DFT results

Calculations on Bi substituting for Hf in HfZrTi2O8 [Cmm2] (1 in 4) with r²SCAN+D3(BJ)-ATM yield a calculated largest Eg near the Fermi energy of 1.374 eV and a calculated energy gap between occupied and unoccupied states of 0.211 eV. With HSEsol, we obtain for neutral H(i) in B3 BeSe (54-atom simulation cell) a calculated largest Eg near the Fermi energy of 1.324 eV, a calculated energy gap between occupied and unoccupied states of 0.943 eV, a net μ_spin per cell of 1 μB and a largest local spin magnetic moment μ_spin of 0.244 μB. Experiment gives undoped BeSe (F-43m) a band gap of 4.2 eV. Calculations on neutral Cu(i) in phenacite-type Ge3N4 (28-atom simulation cell) with PBE yield a calculated largest Eg near the Fermi energy of 1.503 eV and a calculated energy gap between occupied and unoccupied states of 0.000 eV. Calculations on neutral Va(N) (site 5 of 8) in SiGe5N8 [Cc, monoclinic] (28-atom simulation cell) with LDA (remark: doubtful) yield a calculated largest Eg near the Fermi energy of 0.855 eV. Calculations on B2NP [R3m, rhombohedral] with HSE06 yield a calculated largest Eg near the Fermi energy of 1.180 eV and a calculated energy gap between occupied and unoccupied states of 1.180 eV. Calculations on Zn4KAs3 [P4/mmm, tetragonal] with r2SCAN yield a calculated largest Eg near the Fermi energy of 0.359 eV and a calculated energy gap between occupied and unoccupied states of 0.359 eV. Calculations on HgZnS2 [P3m1] with PBEsol yield a calculated largest Eg near the Fermi energy of 0.214 eV and a calculated energy gap between occupied and unoccupied states of 0.214 eV. With HSE06@PBE, we obtain for Zn5Mg3O8 [Amm2, orthorhombic] a calculated largest Eg near the Fermi energy of 3.366 eV and a calculated energy gap between occupied and unoccupied states of 3.366 eV. Calculations on neutral Va(N) in chalcopyrite MgSiN2 [I-42d, tetragonal] (32-atom simulation cell) with PBE+D3 yield a calculated largest Eg near the Fermi energy of 1.852 eV and a calculated energy gap between occupied and unoccupied states of 0.000 eV. Experiment gives undoped MgSiN2 (Pna21) a band gap of 5.6 eV (X-ray emission and absorption). Calculations on Te(P) (site 6 of 8) in Al2GaBP4 [Pm, monoclinic] (sublattice concentration 1/16) with PBE yield a calculated largest Eg near the Fermi energy of 0.879 eV and a calculated energy gap between occupied and unoccupied states of 0.000 eV. Calculations on Pb(Bi) (6-fold site) in FeBi2LaO6 [R3, rhombohedral] (sublattice concentration 1/8) with PBE0 (remark: doubtful) yield a calculated largest Eg near the Fermi energy of 1.885 eV. Calculations on Cd3Hg3STe5 [Cm] with HSE06 yield a calculated largest Eg near the Fermi energy of 0.498 eV and a calculated energy gap between occupied and unoccupied states of 0.498 eV. Calculations on neutral Va(P) in chalcopyrite SnZnP2 [I-42d, tetragonal] (32-atom simulation cell) with r2SCAN (remark: doubtful) yield a calculated largest Eg near the Fermi energy of 0.601 eV. Measurements on undoped SnZnP2 (chalcopyrite, I-42d) find a band gap of 1.45 eV. Calculations on neutral Va(S) (site 2 of 2) in Sn2S3Se [Ima2, orthorhombic] (24-atom simulation cell) with PBEsol yield a calculated largest Eg near the Fermi energy of 0.332 eV and a calculated energy gap between occupied and unoccupied states of 0.332 eV. With HSE03, we obtain for neutral Va(P) in cristobalite-like BPO4 (30-atom simulation cell) a calculated largest Eg near the Fermi energy of 5.452 eV, a calculated energy gap between occupied and unoccupied states of 0.206 eV, a net μ_spin per cell of 1 μB and a largest local spin magnetic moment μ_spin of 0.209 μB. With HSE06@PBE, we obtain for NbYO4 [P2/c, monoclinic] a calculated largest Eg near the Fermi energy of 5.400 eV and a calculated energy gap between occupied and unoccupied states of 5.400 eV. Experiment gives NbYO4 (C2/c) a band gap of 4.1 eV.